r2SCAN on an unrelaxed geometry taken from a crystal run on gaseous Co(hfac)2(H2O)2, from the solid, SG C2/c, 2 formula units in the primitive cell finished: energy of the S = 1/2 state relative to the S = 3/2 state = 53 kJ/mol, energy of the S = 5/2 state relative to the S = 3/2 state = 236 kJ/mol